First-principles data

Ba3Ga2Ge2 (Immm) | r2SCAN meta-GGA | ΔH_f -0.68 eV/atom